r2SCAN+rVV10 gives CsPbYO3 (P2_1/m, No. 11) a hole mass (normal to the ab plane) of 0.91 m_e, a hole mass (along b) of 3.8 m_e and a hole mass (along a) of 4.9 m_e.
r²SCAN gives YGeS (P4/nmm) an energy of formation of -1.52 eV per atom.